First-principles data

WSiC2 (I-42d), +2% biaxial strain in the (001) plane, other dimensions held by PBEsol (remark: doubtful) → energy relative to the unstrained cell 14.94 meV/atom
Ni3Sb (P6_3/mmc, No. 194) by MACE-MPA-0 (machine-learned potential) → formation energy -0.13 eV per atom [lab value: Ni3Sb (δ, Pmmn): formation enthalpy -75.3 kJ/mol]
Sb2In2Se3Te3 (Pm, No. 6) by r2SCAN+D3(BJ) (remark: doubtful: it includes the strain energy of another functional's geometry) → formation energy -0.28 eV per atom
ordered In0.25Ga0.75As (Amm2, No. 38), +4.5% (001) biaxial strain by LDA → lowest optical phonon at the zone centre (negative if imaginary) 51.42 cm⁻¹
GeC (R-3m, No. 166), pressurized to 3 GPa by LDA → volume 14.0 Å³ per atom
Sc2GaN3 (P-3m1, No. 164), -2.4% uniaxial deformation along [11-20] by PBE0 → computed band gap 2.54 eV
Al2Au (I4/mcm, No. 140), +0.75% (110) biaxial strain by PBE → density of states within about 0.2 eV of the Fermi level 0.356 states/eV per atom
ferrotapiolite (FeTa2O6), ferromagnetic (001) planes stacked antiferromagnetically by PBEsol → largest spin moment on one atom 3.479 μB, energy relative to the ferromagnetic start 16.77 meV per Fe atom [lab value: FeTa2O6 (P42/mnm): ordered moment 4.08 μB (for Fe)]
HfWO4 (P4/mmm, No. 123) by SevenNet-l3i5 (machine-learned potential) → lowest optical phonon at the zone centre (negative if imaginary) -186.4 cm⁻¹
SnGeTe4, sheet by PBEsol → work function 4.99 eV
zincblende InBi by r²SCAN (remark: doubtful) → density of states within about 0.2 eV of the Fermi level 0.060 states/eV per atom
Mo2MnSi (Fm-3m) by MACE-MPA-0 (machine-learned potential) (remark: not the ground state; without LO-TO splitting) → highest zone-center phonon frequency 280 cm⁻¹
ThTc2Si2 (I4/mmm, No. 139) by r²SCAN (remark: doubtful: the k-mesh, or the interpolation on it, may be too coarse) → shortest distance from Si to its first shell of neighbours 2.419 Å, longest distance from Si to its first shell of neighbours 2.600 Å
SnSeTe, two-dimensional crystal, biaxial strain ε_∥ = +3.6% by PBEsol → lowest optical phonon at the zone centre (negative if imaginary) 80.18 cm⁻¹
Ni2AuSn (Pm-3m, No. 221) by PBEsol → density of states within about 0.4 eV of the Fermi level 0.556 states/eV per atom
β-Si3N4, -1% (10-10) biaxial strain by PBE → hole mass (harmonic mean over directions) 1.017 m_e, energy relative to the unstrained cell 3.053 meV/atom, mean in-plane stress, positive in tension -4.609 GPa
Sn5SiGe6 (P3m1, No. 156), -1% (11-20) biaxial strain by HSEsol (remark: doubtful: the k-points may have missed a band edge, or a crossing of bands) → computed smallest direct gap 0.156 eV
ordered CaMg1.75Zn0.25 (Amm2, No. 38) by LDA → volume 25.0 Å³ per atom
In2AlBN4 (Cm, No. 8) by r²SCAN → lattice constant a 11.40 Å, lattice constant b 3.190 Å, lattice constant c 5.618 Å, density 5.831 g/cm³, mean distance to the nearest neighbour 1.793 Å, β of the conventional cell 115.6 °
LiAgP2S6 (C2, No. 5), -1.5% (010) biaxial strain by PBEsol → volume 19.9 Å³ per atom
Sr2MgWO6 (Fm-3m, No. 225) by LDA (remark: doubtful: it includes the strain energy of another functional's geometry) → energy relative to the P4/mbm structure -172.0 meV/atom
ordered Ga0.5Al0.5P (R3m, No. 160), under +3.6% shear between [0001] and [1-100] by GLLB-SC → mean electron effective mass 0.30 electron masses
Ta2C (Fd-3m, No. 227) by PBE → density of states within about 0.4 eV of the Fermi level 0.656 states/eV per atom
CoAuAg2 (Pmm2) by PET-OMat-S (machine-learned potential) → bulk modulus 112 GPa
MnO (R-3m, No. 166), -1% (0001) biaxial strain by WC → largest spin moment on one atom 4.347 μB [lab value: unstrained MnO (NaCl type, rhombohedrally distorted, R-3m): ordered moment 4.7 μB (for Mn)]
CsCl-type AgMg by PET-OMAD-S (machine-learned potential) → longitudinal speed of sound in a polycrystal 4.075 km/s, transverse speed of sound in a polycrystal 2.089 km/s, elastic Debye temperature 267.6 K
TiSn3Se8 (R-3m, No. 166) by r²SCAN → density 5.442 g/cm³, mean distance to the nearest neighbour 2.649 Å, lattice constant a 7.730 Å, lattice constant c 18.32 Å, mean distance from the Se site to its 3 nearest neighbours 2.688 Å
1T-CrSe2, +3% biaxial strain parallel to (0001), zero out-of-plane strain by r²SCAN → density of states within about 0.2 eV of the Fermi level 0.520 states/eV per atom, mean Fermi velocity 4.580 10⁵ m/s, spin polarisation near the Fermi level 47.27 %, largest spin moment on one atom 2.914 μB
ordered Hf0.5Zr0.5O2 (P-4m2, No. 115), +1.5% (100) biaxial strain by HSE06 → computed band gap 5.91 eV
Ir11Ni (P-6m2, No. 187) by GFN1-xTB (tight binding) → volume 15.2 Å³ per atom
rocksalt SrO (Fm-3m, No. 225), pressurized to 2 GPa by WC → computed smallest direct gap 3.282 eV [lab value: SrO (NaCl structure, Fm-3m) at ambient pressure: smallest direct gap 5.79 eV (2 K, at X)]
NaHgSc2Te4 (P4/mmm, No. 123) by r²SCAN → volume 27.5 Å³ per atom